1. Si, Si–Ge complex (Si_i–Ge_Si), charge -1, spin 1/2, about Cs symmetry, nucleus: Si with 4 Si at 2.33 to 2.35 Å, 3.99 Å from the atom with the most spin, mean of 2 alike: HSE06 (remark: probably depends on the cell's size; sensitive to the k-mesh; the isotropic part lacks core polarization) isotropic ²⁹Si hyperfine coupling a -36.2 MHz, axial ²⁹Si hyperfine coupling b (A∥ = a + 2b) -0.38 MHz
2. β-Si3N4, vacancy–O complex (V_N–O_N), charge -1, spin 1/2, on the N site with 3 Si at a mean 1.73 Å and the N site with 3 Si at a mean 1.74 Å, about Cs symmetry, nucleus: Si with 4 N at 1.72 to 1.75 Å, 3.14 Å from the atom with the most spin, mean of 2 alike: HSE06 (remark: the isotropic part lacks core polarization) isotropic ²⁹Si hyperfine coupling a -12.7 MHz, axial ²⁹Si hyperfine coupling b (A∥ = a + 2b) -0.96 MHz
3. α-quartz SiO2 in P3221, O–O complex (O_i–O_i), charge +1, spin 1/2, about C2 symmetry, nucleus: Si with 4 O at 1.60 to 1.64 Å, 2.75 Å from the atom with the most spin, mean of 2 alike: r2SCAN on HSE06 geometries (remark: the isotropic part lacks core polarization) isotropic ²⁹Si hyperfine coupling a -0.58 MHz, axial ²⁹Si hyperfine coupling b (A∥ = a + 2b) -0.54 MHz
4. beta-SiC, Si self-interstitial (Si_i), 3C polytype, charge +1, spin 1/2, about Cs symmetry, nucleus: Si with 4 C at 1.85 to 1.97 Å and 1 Si at 2.48 Å, 2.48 Å from the atom with the most spin, mean of 2 alike: r2SCAN on HSE06 geometries (remark: this charge is never the stable one; the state is in doubt; the isotropic part lacks core polarization) isotropic ²⁹Si hyperfine coupling a -23.8 MHz, axial ²⁹Si hyperfine coupling b (A∥ = a + 2b) 0.72 MHz